a collision-limit estimate on CCSD(T)//PBE0-D3(BJ) gives the gas-phase reaction Zr(OMe)3(OtBu) → Zr(OMe)3 + OtBu (remark: not checked against measurements) a log10 of an upper bound on the high-pressure rate constant in s⁻¹ (200 °C) of -33.8, a log10 of an upper bound on the high-pressure rate constant in s⁻¹ (300 °C) of -24.3 and a log10 of an upper bound on the high-pressure rate constant in s⁻¹ (400 °C) of -17.7. TASK gives C14 Be₂Re (remark: not checked against measurements) a Fermi surface area summed over both spins of 32.1 Å⁻², a mean Fermi velocity of 6.79 ×10⁵ m/s and a density of states at the Fermi level of 0.316 states/(eV atom). r²SCAN predicts that a Se-on-O substitution in baddeleyite-type hafnium dioxide (net charge 0, at the O lattice position having 3 Hf atoms 2.04 to 2.14 Å away) (remark: such values missed their lab check, which had only other elements; the frozen core may make Hf's shifts 10 to 20% too large) has an initial-state Hf 4f binding-energy shift from the perfect crystal (mean over 2 atoms 2.4 Å from the defect's centre) of -0.10 eV, an initial-state Hf 4f binding-energy shift from the perfect crystal (one atom 2.6 Å from the defect's centre) of 0.13 eV, an initial-state Hf 4f binding-energy shift from the perfect crystal (one atom 2.9 Å from the defect's centre) of 0.06 eV, an initial-state Hf 4f binding-energy shift from the perfect crystal (one atom 3.2 Å from the defect's centre) of 0.09 eV and an initial-state Hf 4f binding-energy shift from the perfect crystal (one atom 3.4 Å from the defect's centre) of 0.19 eV. TASK on r²SCAN geometries predicts that monoclinic Ga₂O₃ (β phase, C2/m) with a substitutional Mo density of 6.3×10²⁰/cm³ (1.67% of the Ga lattice sites) (ordered array of neutral impurities, 6 nearest-neighbor O, pure host's r2SCAN lattice, spin-orbit coupling neglected) (remark: not checked against measurements; one dopant per cell can't show mixed charge states) has a number of free carriers per dopant in the host's bands of 0.00. PBEsol on r²SCAN geometries predicts that an additional iridium atom in the amorphous Ta₅₀Si₂₀N₃₀ matrix (geometry-optimized from the largest cavities, site average) (remark: not checked against measurements; a learned potential made the glass; the glass settled further at some sites) has a solution energy (against bulk Ir) of -0.47 eV. RPBE//rev-vdW-DF2 predicts that CCHCHCHCHC adsorbed on Ru/Si-terminated CsCl-type RuSi(110) (remark: the same calculation in rev-vdW-DF2 missed its lab check) has a formation energy (against CH4(g) and H2(g)) of 9.63 eV. RPBE predicts that diffusion of the Co vacancy along the coincidence interface of Si-terminated CoSi2(111) with bcc Ta(110) (surface cell ratio 5:8, misorientation 24.7°, Ta strain ε1 = 0.5%, ε2 = -1.5%) (remark: the same calculation in r2SCAN missed its lab check; an idealized interface) has a segregation energy from the same defect in bulk CoSi2 (negative if bound) of -1.03 eV. harmonic transition-state theory on rev-vdW-DF2 predicts that Al(CH₃)₃I* → Al(CH₃)₂I* + CH₃* on Al-terminated Al₃Ti(110) (remark: this method missed its lab check on barriers; an adsorbate has partly split; only an estimate, as no saddle converged) has a log10 of the backward rate constant in s⁻¹ (300 °C, per site at unit coverages) of 6.1. r²SCAN+rVV10 gives the reaction Hf(NMe2)4 → Hf(NMe2)3* + NMe2* (Hf(NMe2)4 = tetrakis(dimethylamido)hafnium) at a full inhibitor layer of 1,3-dimethylimidazol-2-ylidene (bound by IMe → C5H7N2* + ½ H2; 3.4 per nm²), less one molecule per cell, on bare Cu(111) (1.48 nm² cell) (remark: the inhibitors move aside, over an unknown barrier) a Bader charge of the reacting Cu atom at the transition state of 0.18 e, a Bader charge of the reacting Hf atom at the transition state of 2.35 e and a Bader charge of the reacting N atom at the transition state of -1.10 e. scalar-relativistic ωB97M-V predicts that an isolated pair of neutral H atoms (lowest electronic state found, relative to the separate atoms) (remark: not checked against measurements) has an interaction energy (0.25 Å apart) of 15.33 eV, an interaction energy (0.3 Å apart) of 8.102 eV, an interaction energy (0.35 Å apart) of 3.510 eV, an interaction energy (0.4 Å apart) of 0.505 eV, an interaction energy (0.45 Å apart) of -1.487 eV and an interaction energy (0.5 Å apart) of -2.808 eV. PBEsol gives the Au impurity on the (0001) surface of Ru (ruthenium metal) (P6₃/mmc, No. 194) (A step (close-packed, square microfacet) of the unreconstructed stepped (011̄9) surface, 10.5 Å mean terrace width, A/B steps alternating, 1 Au every 8.1 Å along the step) (remark: not checked against measurements) a binding energy to the step (from its best terrace site to its best step site, positive if it gathers at steps) of 0.32 eV, a change in the step energy per length (on moving the Au from the terrace to the step) of -39 meV/Å, a log10 of the ratio of its best step site's occupancy to its best terrace site's (dilute Boltzmann estimate at 25 °C) of 5.3, a log10 of the ratio of its best step site's occupancy to its best terrace site's (dilute Boltzmann estimate at 200 °C) of 3.4 and a log10 of the ratio of its best step site's occupancy to its best terrace site's (dilute Boltzmann estimate at 400 °C) of 2.4. r²SCAN ΔSCF on r²SCAN+rVV10 geometries predicts that a surface Zr atom (bonded to 6 O, and to O of the adsorbate; 1.4 Å below the adsorbate-free surface's top heavy atom) beside intact adsorbed MoO2Cl2 on bare monoclinic ZrO2(-111) (coverage 0.75 per nm²) (remark: its lab check passed, but had no case like this; its calibration, in a metal, may not carry over; at best metastable, as a reacted form is lower; less sure for a transition metal in a compound) has a core-level Zr 3d5/2 binding energy (from the vacuum level of the adsorbate-free surface, calibrated to one measured line) of 186.66 eV.